Computed values

| Compound | Space group | Functional | Rigidity modulus [GPa] | Young modulus [GPa] |
|---|---|---|---|---|
| tetragonal W5Be2Si | I4/mcm | r²SCAN | 181 | 448 |